Compound, Space group, System, Theory, Average volume per atom [Å^3/atom]
rhombohedral GaBiSbInO6, "R3, rhombohedral", at 2 GPa, HSE, 13.5
monoclinic Sc3H2FBr3I3, "Cm, monoclinic", -, vdW-DF2, 24.3
orthorhombic LaYCuGe, "Amm2, orthorhombic", -, HSE, 24.9
orthorhombic PbSi3CGe3, "Pmm2, orthorhombic", +1.2% biaxial strain in the (100) plane, GFN1-xTB (tight binding), 21.7
monoclinic Zr2HgI2Br2, "C2/m, monoclinic", -, GGA-PBEsol, 31.4
tetragonal Ti5Co, "P4/mmm, tetragonal", -, HSE, 16.1
SrZnInCdGa, C2, -, r2SCAN+rVV10+SOC, 23.2
In2Al2PSb3, R3m, -, GGA-PBEsol, 29.4
cubic W3Al, "Pm-3n, cubic", -, GGA-PBEsol, 15.2
tetragonal W4GaGe, "P4/mmm, tetragonal", -, GGA-PBEsol, 15.2
tetragonal B2PN, "I-42d, tetragonal", -, LDA, 8.3
trigonal CaSnF6, "P312, trigonal", at 16 GPa, LDA, 11.4